Calculated properties

compound & space group & method & remark & magnetization M [μ_B/atom] & observed \\
\hline
KFe2TcS4 & Cm & r²SCAN+rVV10 & the magnetic order is undecided & 0.00 & - \\
manganese chromate & P2$_1$/c, monoclinic & PBE+U & - & 0.83 & Mn0.5Cr0.5O2 (alloy, orthorhombically distorted rutile, CaCl2 type, Pnnm): saturation moment per atom 0.107 μB \\
KMgFeTe$_3$ & Cmcm, orthorhombic & r2SCAN & - & 0.00 & - \\
ScPd2Tl & Fm-3m & r2SCAN & - & 0.00 & - \\